Simulation summary

When tetragonal Ti6Ru2ZnCd3 (I4mm) is calculated with r2SCAN, the atomic volume is 16.6 Å³/atom.
When tetragonal Ir2PdIn3 (P4/mmm) is calculated with PET-OMAD-S (machine-learned potential), the atomic volume is 16.8 Å³/atom.
We ran HSE06 on trigonal La2Cu (P-3m1) and found that its atomic volume is 30.8 Å³/atom.
When hexagonal LaAgO2 (P63/mmc) is calculated with WC, the atomic volume is 19.1 Å³/atom.
When KMg4Sb3 (P4/mmm) is calculated with LDA, the atomic volume is 28.4 Å³/atom.
When monoclinic BiPSe2I2 (Pm) is calculated with r2SCAN+D3(BJ), the atomic volume is 32.7 Å³/atom.
When orthorhombic Mg3SSe2 (Immm) is calculated with r2SCAN+rVV10, the atomic volume is 19.3 Å³/atom.
We ran MACE-MPA-0 (machine-learned potential) on CaIn2O4 (P21/m) and found that its atomic volume is 14.8 Å³/atom.